[r2SCAN+rVV10] isolated Cr adatom on clean β-Si3N4(0001) (remark: this method missed its lab check on metal adatoms; functionals disagree on its spin; the surface is metastable, as it has a lower form; one such structure, met by chance): adsorption energy referenced to the free atom, for the incorporated or reconstructed state = -4.249 eV
[r2SCAN+rVV10] a single Co adatom on Al(111) under 3% of biaxial compression (remark: this method missed its lab check on metal adatoms; functionals disagree on its spin; one such structure, met by chance): adsorption energy referenced to the free atom, for the incorporated or reconstructed state = -4.756 eV
[r2SCAN+rVV10] single Pt adatom at a triangular-microfacet step edge (B step) on the (111) face of Ag (remark: this method missed its lab check on metal adatoms; one such structure, met by chance): adsorption energy referenced to the free atom, for the incorporated or reconstructed state = -5.696 eV
[r2SCAN+rVV10] isolated Bi_ad on Cl:Si(100)-(2×1) (one Si–Cl bond per dimer atom) (remark: this method missed its lab check on metal adatoms; one such structure, met by chance): adsorption energy referenced to the free atom, for the incorporated or reconstructed state = -1.151 eV